First-principles data

crystal	case	theory	remark	initial-state O 1s core-level binding energy shift relative to the O average in the defect-free film [eV]	initial-state O 1s core-level shift (CLS) from the same atom's binding energy in the pristine structure [eV]
non-crystalline InGaZnO4 formed by cooling at 270 kelvin per picosecond	O atom (bonded to 3 In and 1 Zn; 2.85 Å from the defect) at interstitial H (charge +1; as a hydroxyl; nearest metals In at 2.4 Å, In at 2.6 Å, Zn at 2.8 Å, Zn at 2.8 Å and Ga at 2.8 Å)	r²SCAN	not checked against measurements; a learned potential made the glass; without the cell's charged background, about 0.2 eV higher per unit of positive charge; with the core hole its sign may differ	-0.15	0.23